First-principles data

the gas-phase dissociative electron attachment e⁻ + In(OH)(Me-amd)2 → In(Me-amd)2⁻ + OH (Me-amd: N,N'-dimethylacetamidinato) was studied in PBE0-D3(BJ)//ωB97X-D3(BJ) (remark: not checked against measurements), where its thermochemical onset at 0 K equals 2.48 eV.